r2SCAN gives rhombohedral CsSbTe$_2$ (No. 160) (remark: doubtful) a hole mass (harmonic mean over directions) of 1.422 m_e.